Compound, Space group, System, Theory, Substitution energy [eV]
L10 VIr, -, "substitutional Ni on the vanadium site (Ni_V), 1 in 16", PBEsol, 0.55
Nb₆WCN₆, Cm, "substitutional O on the N site (O_N) (site 3 of 6), 1 in 12", r2SCAN, -1.16